Simulation summary

Q: What does rev-vdW-DF2 give for a free-standing 2D crystal of Ge₂MnTe₄ (No. 160) (layer count 2) (remark: doubtful)?
A: The workfunction is 4.9 eV.

Task: estimate the PBE result for the (110) surface of beta-Sn (I41/amd) (6.3 Å film).
Answer: workfunction 4.0 eV
Experiment gives Sn (I41/amd) a work function of 4.38 eV (average of many determinations).

Q: What does WC give for the (10-10) surface of TaMo3N4 (P-3m1) (4.9 Å film)?
A: The workfunction is 4.2 eV.

Task: estimate the revPBE result for a (0001) thin film of tantalum disilicide (around 9 angstroms thick, outermost silicon swapped out for arsenic).
Answer: workfunction 4.2 eV

Q: What does LDA give for a free-standing 2D crystal of arsenic (No. 64) (layer count 2)?
A: The workfunction is 4.3 eV.
Experiment gives As (R-3m) a work function of 3.75 eV (flagged relatively uncertain, photoemission).

Q: What does RPBE give for a Cl dopant on a S site in a sheet of tungsten disulfide (sublattice concentration 1/24) (remark: doubtful)?
A: The workfunction is 3.8 eV.

Q: What does r2SCAN give for a sheet of NbWS4 (Pm) (1 layer)?
A: The workfunction is 6.1 eV.

Q: What does PBE give for an I dopant on a Se site (next to 3 Sn) in a sheet of TiSn₂Se₆ (sublattice concentration 1/18) (remark: doubtful)?
A: The workfunction is 5.5 eV.